DFT-LDA gives In2Al3Ga3P6Sb2 (space group Cm) (remark: doubtful: it includes the strain energy of another functional's geometry) an enthalpy of mixing ΔH_mix from the P3m1 end members InGa3P3Sb and InAl3P3Sb of 2.746 meV per atom.